Compound & Symmetry & Case & Functional & Remark & Overall reaction energy, normalized per atom removed [eV] \\
\hline
Cl-terminated (-111) surface of monoclinic HfO2 with 9.2 Cl atoms per nm² & - & reaction Hf* + 4 Cl* + Htfac(g) → Hf vacancy + HfCl3(tfac)(g) + HCl(g) (tfac = trifluoroacetylacetonate) at a top Hf atom (originally bonded to 4 O and 3 Cl), 1.31 nm² surface cell & HSE06-D3(BJ)//r²SCAN+rVV10 & r2SCAN+rVV10 missed its lab check on which materials etch; includes the strain of a crowded layer; may include a rearrangement of the surface & 1.63 \\
(0001) facet of LaF3 & - & reaction La* + 3 F* + 3 Hacac(g) → La vacancy + La(acac)3(g) + 3 HF(g) at a top La atom (originally bonded to 9 F), 1.33 nm² surface cell & ωB97M-V//r²SCAN+rVV10 & r2SCAN+rVV10 missed its lab check on which materials etch & 5.52 \\
bulk ZrF4 & C2/c & etch reaction ZrF4(s) + 4 H2(g) → ZrH4(g) + 4 HF(g) & r²SCAN+rVV10 & - & 12.28 \\
glassy AlF3 & - & reaction Al* + 3 F* + Zn(C2H5)2(g) → Al vacancy + AlF2(C2H5)(g) + ZnF(C2H5)(g) at a top Al atom (originally bonded to 5 F), 1.39 nm² surface cell & HSE06-D3(BJ)//r²SCAN+rVV10 & r2SCAN+rVV10 missed its lab check on which materials etch; one site of one small amorphous model & 4.44 \\
amorphous HfF4 & - & reaction Hf* + 4 F* + Hacac(g) → Hf vacancy + HfF3(acac)(g) + HF(g) at a top Hf atom (originally bonded to 6 F), 1.39 nm² cell & rev-vdW-DF2//r²SCAN+rVV10 & r2SCAN+rVV10 missed its lab check on which materials etch; one site of one small amorphous model & 2.05 \\
clean α-Al2O3(0001) & - & reaction Al* + 3 HCl(g) + NH3(g) → Al vacancy holding 3 H + AlCl3(NH3)(g) at a top Al atom (originally bonded to 3 O), 1.37 nm² surface cell & r²SCAN+rVV10 & not checked against measurements & -3.11 \\
solid ZrF4 & C2/c & etch reaction ZrF4(s) + THF(g) → ZrF4(THF)(g) & rev-vdW-DF2//r²SCAN+rVV10 & only r2SCAN+rVV10 has a lab check's verdict & 1.00 \\
solid ScF3 & Pm-3m & etch reaction ScF3(s) + HCl(g) → ScF2Cl(g) + HF(g) & RPBE//r²SCAN+rVV10 & only r2SCAN+rVV10 has a lab check's verdict & 2.62 \\